[r2SCAN+rVV10] 2H-barium cobaltite in P6_3/mmc: shear modulus = 39 GPa, Young's modulus = 104 GPa
[DFT-r2SCAN] MoPd7 in C2/m: shear modulus = 75 GPa, Young's modulus = 201 GPa
[DFT-r2SCAN] Ag2CdGeTe4 in I-4: shear modulus = 14 GPa, Young's modulus = 38 GPa
[r2SCAN+rVV10] Sc3TlO in Pm-3m: shear modulus = 71 GPa, Young's modulus = 176 GPa
[DFT-r2SCAN] MnSc7V8O32 in P1: shear modulus = 45 GPa, Young's modulus = 122 GPa
[r2SCAN+U] Mn16GeSi15O48 in P1: shear modulus = 50 GPa, Young's modulus = 126 GPa
[DFT-r2SCAN] Li3RhH4 in Cmcm: shear modulus = 26 GPa, Young's modulus = 65 GPa
[DFT (LDA)] CdTi4N3 in P6_3/mmc: shear modulus = 115 GPa, Young's modulus = 291 GPa
[DFT-r2SCAN] ZrCoZn in Imma: shear modulus = 66 GPa, Young's modulus = 167 GPa
[r2SCAN+rVV10] CsAlTe3 in P2_1/c: shear modulus = 6 GPa, Young's modulus = 15 GPa
[r2SCAN+rVV10] TlAgCdTe3 in Cm: shear modulus = 12 GPa, Young's modulus = 33 GPa
[DFT-r2SCAN] LaCu2Ge2 in I4/mmm: shear modulus = 57 GPa, Young's modulus = 144 GPa
[r2SCAN+rVV10] ZnIn2GeN4 in I-42m: shear modulus = 71 GPa, Young's modulus = 186 GPa
[DFT-r2SCAN] Nb36Ga17GeC18 in P-6m2: shear modulus = 111 GPa, Young's modulus = 277 GPa
[DFT-r2SCAN] Y3Si3O10F in P2_1/c: shear modulus = 61 GPa, Young's modulus = 157 GPa
[DFT-r2SCAN] CaTi11B24 in R-3m: shear modulus = 257 GPa, Young's modulus = 572 GPa
[DFT-r2SCAN] LaAlTeO6 in P-31c: shear modulus = 66 GPa, Young's modulus = 173 GPa
[DFT-r2SCAN] Sc2Ta3Ge4 in P21/c: shear modulus = 68 GPa, Young's modulus = 175 GPa
[r2SCAN+rVV10] BaMgIn11 in C2/m: shear modulus = 8 GPa, Young's modulus = 24 GPa
[r2SCAN+rVV10] Ba8AgGa2 in C2/m: shear modulus = 9 GPa, Young's modulus = 22 GPa
[DFT-r2SCAN] SrCdGa3 in I-4m2: shear modulus = 35 GPa, Young's modulus = 87 GPa
[DFT-PBEsol] Ti3Cd3O in Fd-3m: shear modulus = 49 GPa, Young's modulus = 130 GPa
[DFT-r2SCAN] La2Be2O5 (lanthanum beryllate) in C2/c: shear modulus = 82 GPa, Young's modulus = 210 GPa
[DFT-r2SCAN] LaY2Pt9 in R-3m: shear modulus = 63 GPa, Young's modulus = 170 GPa
[r2SCAN+rVV10] Nd2InTe in Cmcm: shear modulus = 33 GPa, Young's modulus = 84 GPa
[DFT-r2SCAN] Fe3B2 in Cmmm: shear modulus = 146 GPa, Young's modulus = 357 GPa
[DFT-r2SCAN] Pt5SiSb in P4/mmm: shear modulus = 26 GPa, Young's modulus = 74 GPa
[DFT-r2SCAN] Ca2CuIn3 in P3m1: shear modulus = 28 GPa, Young's modulus = 71 GPa
[DFT-PBEsol] FeNiSi in Pnma: shear modulus = 71 GPa, Young's modulus = 188 GPa
[DFT-r2SCAN] LuTa3O9 in Pnma: shear modulus = 109 GPa, Young's modulus = 272 GPa
[DFT-r2SCAN] BiGaTeO6 in P-31c: shear modulus = 70 GPa, Young's modulus = 181 GPa
[r2SCAN+rVV10] LaCoB in P4/nmm: shear modulus = 44 GPa, Young's modulus = 108 GPa